compound; space group; system; functional; magnetic moment per atom [μ_B/atom]
MgO3V; Cmcm; +2.4% biaxial strain in the (100) plane; PBEsol; 0.2